Computed values

zinc selenide, Sn on the Se site by r²SCAN (remark: this charge state isn't settled) -> tin Bader net charge at a total defect charge of +2 0.37 e, tin Bader net charge at a total defect charge of +1 0.13 e, tin Bader net charge at a total defect charge of 0 -0.09 e
SnF4(001), top Sn atom (originally bonded to 6 F) carrying 3 CH3 (the surface has 3 F fewer), 1.65 nm² cell by r2SCAN+rVV10 (remark: a state may be metastable) -> Bader atomic charge of Sn 1.75 e, summed ligand Bader charge -0.83 e, displacement of the Sn atom toward the vacuum 2.63 Å, shortest Sn–surface bond length 2.20 Å, Nb(Sn–surface), remaining 1
bare rutile SnO2(110), top Sn atom (originally bonded to 5 O) carrying 1 acac (the surface has 1 H on its O atoms), 1.29 nm² cell by r2SCAN+rVV10 (remark: sensitive to the slab's thickness) -> Bader atomic charge of Sn 2.62 e, summed ligand Bader charge -0.65 e, displacement of the Sn atom toward the vacuum 0.13 Å, shortest Sn–surface bond length 2.04 Å, Nb(Sn–surface), remaining 5
arsenic triselenide in C2/m, Sn on the As site, 4i site, CN = 6 (Se), mean d = 2.68 Å by r2SCAN+rVV10 -> tin Bader net charge at a total defect charge of +1 1.37 e, tin Bader net charge at a total defect charge of 0 1.21 e
hafnium oxide in Pca2₁, Sn on the Hf site by r²SCAN (remark: this charge state isn't settled) -> tin Bader net charge at a total defect charge of +2 2.57 e
β-MoSi2 in P6222, Sn on Si's site by r²SCAN (remark: may be far off, from a poor partition) -> tin Bader net charge at a total defect charge of 0 0.22 e
ZrO2 in Pca21, Sn on Zr's site by r²SCAN (remark: this charge state isn't settled) -> tin Bader net charge at a total defect charge of +2 2.61 e
tetragonal perovskite barium titanate, Sn on the Ti site by r²SCAN (remark: the perfect host is probably unstable at 0 K) -> tin Bader net charge at a total defect charge of 0 2.56 e